PaI₄Cl in I4/m by r2SCAN+rVV10 => electron density-of-states effective mass 21 m_0, N_c at 300 K 2.4e+21 cm^-3, spacing of the two lowest CBs 0.00 eV, effective mass of holes 3.7 m_0, m_h* (DOS) 6.5 m_0, effective valence band density of states (300 K) 4.2e+20 cm^-3
Y₂PoS₂ in P3̄m1 by r2SCAN+rVV10 => electron density-of-states effective mass 0.94 m_0, N_c at 300 K 2.3e+19 cm^-3, spacing of the two lowest CBs 1.27 eV, effective mass of holes 0.80 m_0, m_h* (DOS) 1.1 m_0, effective valence band density of states (300 K) 3e+19 cm^-3
KNiAsCl₆ in P312 by r2SCAN+U+rVV10 => electron density-of-states effective mass 12 m_0, N_c at 300 K 1.1e+21 cm^-3, separation between the lowest conduction band and the next one of the same spin 0.01 eV, spin splitting between the conduction band edges 0.82 eV, effective mass of holes 11 m_0, m_h* (DOS) 10 m_0
Rb₂KNi₂F₇ in I4/mmm by r2SCAN+U => electron density-of-states effective mass 8.1 m_0, N_c at 300 K 5.7e+20 cm^-3, separation between the lowest conduction band and the next one of the same spin 0.00 eV, effective mass of holes 40 m_0, m_h* (DOS) 34 m_0, effective valence band density of states (300 K) 5.1e+21 cm^-3
Ti₂ON₂ in P1 by DFT (r2SCAN) => electron density-of-states effective mass 0.99 m_0, N_c at 300 K 2.5e+19 cm^-3, spacing of the two lowest CBs 0.57 eV, effective mass of holes 1.6 m_0, m_h* (DOS) 3.3 m_0, effective valence band density of states (300 K) 1.5e+20 cm^-3
YbHf(PO₄)₂ in C2/m by DFT (r2SCAN) => electron density-of-states effective mass 1.2 m_0, N_c at 300 K 3.1e+19 cm^-3, spacing of the two lowest CBs 0.67 eV, ΔE(VB1–VB2) 0.01 eV
C₈H₅Mn₂NO₈ in P1̄ by r2SCAN+rVV10 => electron density-of-states effective mass 12 m_0, N_c at 300 K 1e+21 cm^-3, separation between the lowest conduction band and the next one of the same spin 0.06 eV, m_h* (DOS) 18 m_0, effective valence band density of states (300 K) 1.9e+21 cm^-3, ΔE to next VB (same spin) 0.28 eV
Na₂Mg₂RuH₈ in Pbam by DFT (r2SCAN) => electron density-of-states effective mass 2.5 m_0, N_c at 300 K 1e+20 cm^-3, spacing of the two lowest CBs 0.00 eV, effective mass of holes 5.1 m_0, m_h* (DOS) 5.3 m_0, effective valence band density of states (300 K) 3.1e+20 cm^-3
Na₂HgS₂ in Pbca by DFT (r2SCAN) => electron density-of-states effective mass 0.80 m_0, N_c at 300 K 1.8e+19 cm^-3, spacing of the two lowest CBs 0.00 eV, effective mass of holes 2.9 m_0, m_h* (DOS) 5.4 m_0, effective valence band density of states (300 K) 3.2e+20 cm^-3
GaTi₂V₂Se₈ in Imm2 by DFT (r2SCAN) => electron density-of-states effective mass 0.91 m_0, N_c at 300 K 2.2e+19 cm^-3, separation between the lowest conduction band and the next one of the same spin 0.23 eV, effective mass of holes 4.4 m_0, m_h* (DOS) 5.0 m_0, effective valence band density of states (300 K) 2.8e+20 cm^-3
ordered In₀.₅Ga₀.₅Cl₂ in Pnma by r2SCAN+rVV10 => electron density-of-states effective mass 1.9 m_0, N_c at 300 K 6.4e+19 cm^-3, spacing of the two lowest CBs 0.00 eV, effective mass of holes 2.4 m_0, m_h* (DOS) 4.6 m_0, effective valence band density of states (300 K) 2.5e+20 cm^-3
NiCr₂O₄ in Ima2 by r2SCAN+U => electron density-of-states effective mass 12 m_0, N_c at 300 K 1e+21 cm^-3, separation between the lowest conduction band and the next one of the same spin 0.00 eV, effective mass of holes 3.0 m_0, m_h* (DOS) 4.9 m_0, effective valence band density of states (300 K) 2.7e+20 cm^-3
Zn₃SnF₈ in Cm by DFT (r2SCAN) => electron density-of-states effective mass 1.3 m_0, N_c at 300 K 3.9e+19 cm^-3, spacing of the two lowest CBs 1.09 eV, effective mass of holes 2.8 m_0, m_h* (DOS) 5.7 m_0, effective valence band density of states (300 K) 3.4e+20 cm^-3
YCrSeO6 in P-31c by r2SCAN+U => electron density-of-states effective mass 3.1 m_0, N_c at 300 K 1.4e+20 cm^-3, separation between the lowest conduction band and the next one of the same spin 0.00 eV, effective mass of holes 5.0 m_0, m_h* (DOS) 5.6 m_0, effective valence band density of states (300 K) 3.4e+20 cm^-3
KTl2ReF8 in P2/m by DFT (r2SCAN) => electron density-of-states effective mass 14 m_0, N_c at 300 K 1.4e+21 cm^-3, separation between the lowest conduction band and the next one of the same spin 0.83 eV, m_h* (DOS) 21 m_0, effective valence band density of states (300 K) 2.4e+21 cm^-3, ΔE to next VB (same spin) 0.14 eV
Sr₃LaFe₂O₈ in Amm2 by r2SCAN+U => electron density-of-states effective mass 0.91 m_0, N_c at 300 K 2.2e+19 cm^-3, separation between the lowest conduction band and the next one of the same spin 1.61 eV, effective mass of holes 3.3 m_0, m_h* (DOS) 3.5 m_0, effective valence band density of states (300 K) 1.7e+20 cm^-3
C₆H₁₂O₁₂·2H₂O in P1̄ by r2SCAN+rVV10 => electron density-of-states effective mass 0.72 m_0, N_c at 300 K 1.5e+19 cm^-3, spacing of the two lowest CBs 1.54 eV, effective mass of holes 2.0 m_0, m_h* (DOS) 2.1 m_0, effective valence band density of states (300 K) 7.5e+19 cm^-3
MgTi₂O₄ in P2₁ by r2SCAN+U => electron density-of-states effective mass 5.5 m_0, N_c at 300 K 3.2e+20 cm^-3, separation between the lowest conduction band and the next one of the same spin 0.00 eV, effective mass of holes 13 m_0, m_h* (DOS) 14 m_0, effective valence band density of states (300 K) 1.3e+21 cm^-3
K₃NaSn₃Se₈ in P4/nbm by r2SCAN+rVV10 => electron density-of-states effective mass 0.48 m_0, N_c at 300 K 8.5e+18 cm^-3, spacing of the two lowest CBs 0.00 eV, effective mass of holes 1.8 m_0, m_h* (DOS) 5.6 m_0, effective valence band density of states (300 K) 3.3e+20 cm^-3
CsAlP₂SeS₆ in C2 by r2SCAN+rVV10 => electron density-of-states effective mass 4.3 m_0, N_c at 300 K 2.2e+20 cm^-3, spacing of the two lowest CBs 0.18 eV, effective mass of holes 2.6 m_0, m_h* (DOS) 3.8 m_0, effective valence band density of states (300 K) 1.9e+20 cm^-3
CsPbGaF₆ in P312 by DFT (r2SCAN) => electron density-of-states effective mass 1.1 m_0, N_c at 300 K 3.1e+19 cm^-3, spacing of the two lowest CBs 2.18 eV, effective mass of holes 6.7 m_0, m_h* (DOS) 13 m_0, effective valence band density of states (300 K) 1.1e+21 cm^-3
TlOsCl₅ in P1̄ by r2SCAN+rVV10 => electron density-of-states effective mass 3.1 m_0, N_c at 300 K 1.3e+20 cm^-3, separation between the lowest conduction band and the next one of the same spin 0.09 eV, spin splitting between the conduction band edges 0.05 eV, effective mass of holes 3.1 m_0, m_h* (DOS) 4.2 m_0
Rb₂Na₂GeS₄ in C2/c by r2SCAN+rVV10 => electron density-of-states effective mass 0.41 m_0, N_c at 300 K 6.5e+18 cm^-3, spacing of the two lowest CBs 0.73 eV, effective mass of holes 2.7 m_0, m_h* (DOS) 2.6 m_0, effective valence band density of states (300 K) 1e+20 cm^-3
MgCdI4 in R-3m by r2SCAN+rVV10 => electron density-of-states effective mass 2.0 m_0, N_c at 300 K 7e+19 cm^-3, spacing of the two lowest CBs 1.17 eV, effective mass of holes 2.1 m_0, m_h* (DOS) 6.7 m_0, effective valence band density of states (300 K) 4.3e+20 cm^-3
K₂PuO₃ in C2/m by DFT (r2SCAN) => electron density-of-states effective mass 10 m_0, N_c at 300 K 8.3e+20 cm^-3, separation between the lowest conduction band and the next one of the same spin 0.14 eV, spin splitting between the conduction band edges 1.16 eV, effective mass of holes 4.2 m_0, m_h* (DOS) 4.1 m_0
Na₂BaMg(PO₄)₂ in P3̄ by DFT (r2SCAN) => electron density-of-states effective mass 0.47 m_0, N_c at 300 K 8e+18 cm^-3, spacing of the two lowest CBs 1.47 eV, effective mass of holes 4.3 m_0, m_h* (DOS) 8.5 m_0, effective valence band density of states (300 K) 6.2e+20 cm^-3
C₁₀H₁₇Cl₅ORuS₂ in P1̄ by r2SCAN+rVV10 => electron density-of-states effective mass 7.3 m_0, N_c at 300 K 5e+20 cm^-3, spacing of the two lowest CBs 0.13 eV, effective mass of holes 19 m_0, m_h* (DOS) 11 m_0, effective valence band density of states (300 K) 8.6e+20 cm^-3
SrCeBr₆ in C2/m by r2SCAN+rVV10 => electron density-of-states effective mass 39 m_0, N_c at 300 K 6.2e+21 cm^-3, spacing of the two lowest CBs 0.10 eV, effective mass of holes 3.5 m_0, in-plane effective mass of holes 4.3 m_0, m_h* (DOS) 4.7 m_0
Cs₂Rb₃KH₆ in C2/m by r2SCAN+rVV10 => electron density-of-states effective mass 1.1 m_0, N_c at 300 K 2.8e+19 cm^-3, spacing of the two lowest CBs 0.33 eV, effective mass of holes 1.1 m_0, m_h* (DOS) 2.0 m_0, effective valence band density of states (300 K) 7.2e+19 cm^-3
AcNpO₅ in Immm by DFT (r2SCAN) => electron density-of-states effective mass 39 m_0, N_c at 300 K 6e+21 cm^-3, spacing of the two lowest CBs 0.41 eV, effective mass of holes 1.5 m_0, m_h* (DOS) 2.2 m_0, effective valence band density of states (300 K) 8.1e+19 cm^-3
NaPbTaO₅ in C2/c by DFT (r2SCAN) => electron density-of-states effective mass 0.37 m_0, N_c at 300 K 5.7e+18 cm^-3, spacing of the two lowest CBs 1.66 eV, effective mass of holes 3.1 m_0, m_h* (DOS) 5.0 m_0, effective valence band density of states (300 K) 2.8e+20 cm^-3
BiInS₃ in P2₁/m by r2SCAN+rVV10 => electron density-of-states effective mass 0.56 m_0, N_c at 300 K 1.1e+19 cm^-3, spacing of the two lowest CBs 0.16 eV, effective mass of holes 1.1 m_0, m_h* (DOS) 4.2 m_0, effective valence band density of states (300 K) 2.2e+20 cm^-3